DFT results

Within DFT-HSE06, a 2D sheet of TiMo4S8Se2 (remark: doubtful) is found to have an electron affinity of 5.70 eV.